First-principles data

WN (Pm-3m), Ag on N's site, rich limits set by the pure elements or spontaneous vacancies, ignoring other compounds by PBEsol on r2SCAN geometries (remark: not checked against measurements) -> solution energy (W-rich, Ag from bulk Ag) 4.23 eV, solution energy (N-rich, Ag from bulk Ag) 5.32 eV
the reaction Mo(N(CH3)2)2(NH)* → Mo(N(CH3)2)2* + NH* on Mo/N-terminated β-Mo2N(001) by optB88-vdW//rev-vdW-DF2 (remark: this method puts whole depositions too far uphill) -> reaction energy (each species adsorbed separately) -0.24 eV